Simulation summary

According to r2SCAN+SOC, ordered Sn₂CTe₀.₅Se₀.₅ (space group No. 187) (under 9 GPa) (remark: doubtful) has a mean density of states in a window of roughly ±0.2 eV centred on E_F of 0.348 states/eV per atom.